Cs2AuBr4 (No. 123) was studied in r²SCAN+rVV10 shifted to the HSE06 gap, where its calculated absorption onset relative to the band gap equals 0.05 eV, its direct absorption onset at α = 10 μm⁻¹ equals 1.45 eV, its 589 nm absorption coefficient due to k-conserving transitions equals 0.00 per μm and its photovoltaic efficiency limit of a 0.5 μm film from direct optical transitions equals 11.9 %.
HgBeS2 (No. 8) was studied in r²SCAN, where its energy separation ΔE to the next valence band equals 0.33 eV.